Computed values

WMoO2S2 in #187, neutral W vacancy (VW), 24-atom cell by vdW-DF-C09 => average DOS within approximately ±0.4 eV of the Fermi level 0.339 states/eV per atom
InSn4 in #68 by DFT (PBE) => average DOS within approximately ±0.4 eV of the Fermi level 0.546 states/eV per atom
MgCu2ZrC2 in #123, neutral Cu vacancy (VCu), 24-atom cell by DFT (PBE) => average DOS within approximately ±0.4 eV of the Fermi level 0.476 states/eV per atom
PtHg2 in #123, Ag incorporated on the Pt sublattice (AgPt), 1 in 8 by r2SCAN meta-GGA => average DOS within approximately ±0.4 eV of the Fermi level 0.306 states/eV per atom
NbSSe in P-6m2, neutral S vacancy, 24-atom cell by DFT-LDA (remark: doubtful) => average DOS within approximately ±0.4 eV of the Fermi level 0.599 states/eV per atom
WAl12 in Im-3, In substituting for Al, 1 in 24 by DFT (PBEsol) => average DOS within approximately ±0.4 eV of the Fermi level 0.331 states/eV per atom
ZnGePAs in R3m, neutral P vacancy, 28-atom cell by DFT (PBE) => average DOS within approximately ±0.4 eV of the Fermi level 0.269 states/eV per atom
A15 Nb3Al in Pm-3n by WC => average DOS within approximately ±0.4 eV of the Fermi level 1.290 states/eV per atom
Bi2RuFeO6 in #146, Si incorporated on the Bi sublattice (SiBi) (site 2 of 2), 1 in 6 by r2SCAN meta-GGA (remark: not the ground state; doubtful) => average DOS within approximately ±0.4 eV of the Fermi level 0.355 states/eV per atom, electron spin polarization in an energy window around EF -36.01 %, total spin moment ms of the cell 13.77 μ_B, maximum atom-resolved spin moment 3.701 μ_B
Ta in Im-3m by r2SCAN meta-GGA => average DOS within approximately ±0.4 eV of the Fermi level 1.235 states/eV per atom, Voigt–Reuss–Hill shear modulus 64.76 GPa, Young's modulus (Voigt–Reuss–Hill average) 175.5 GPa, C11 271.6 GPa, C12 167.3 GPa, C44 74.86 GPa [observed: shear modulus 68.9 GPa, Young's modulus 185 GPa (annealed), C11 260.2 GPa (bcc, 298 K), C12 161 GPa (bcc, single crystal, 298 K), C44 82.49 GPa (bcc, single crystal, 300 K, adiabatic)]
TiMoS4 in #187, Se incorporated on the S sublattice (SeS) (next to 3 Mo), 1 in 16 by rev-vdW-DF2 => average DOS within approximately ±0.4 eV of the Fermi level 0.233 states/eV per atom
HfWCN in P3m1, neutral N vacancy, 36-atom cell by DFT (PBE) => average DOS within approximately ±0.4 eV of the Fermi level 0.405 states/eV per atom
LaB12 in #225, N incorporated on the B sublattice (NB), 2.08% N by DFT (PBE) => average DOS within approximately ±0.4 eV of the Fermi level 0.102 states/eV per atom
Al2Ni in P-3m1 by r2SCAN meta-GGA => average DOS within approximately ±0.4 eV of the Fermi level 0.407 states/eV per atom
Zr2Ta5C7 in P-1, neutral Zr-on-Ta antisite (site 3 of 3), 28-atom cell by revPBE => average DOS within approximately ±0.4 eV of the Fermi level 0.285 states/eV per atom
NiAs-type AuSn, Pb incorporated on the Sn sublattice (PbSn), 1 in 16 by r2SCAN meta-GGA (remark: doubtful) => average DOS within approximately ±0.4 eV of the Fermi level 0.306 states/eV per atom